crystal  system  method  remark  log10 of the site-normalized net reaction rate in s⁻¹ at 250 °C, with competing channels neglected  log10 of the site-normalized net reaction rate in s⁻¹ at 400 °C, with competing channels neglected  log10 of the site-normalized net reaction rate in s⁻¹ at 550 °C, with competing channels neglected
hydroxylated monoclinic ZrO2(-111), with 4.5 bridging OH per nm²  reaction MoCl5 → MoCl4* + Cl* at a full inhibitor layer of bis(dimethylamino)dimethylsilane (bound by SiMe2(NMe2)2 + H* → SiC4H12N* + C2H7N; 2.3 per nm²), 1.33 nm² cell, gas at 10 Pa  transition-state theory on r2SCAN+rVV10  not checked against measurements; from a constrained structure, not a true saddle; the final products' energy is unknown; the reference layer relaxed to a lower form; with estimated vibrations  -32.7  -25.5  -20.9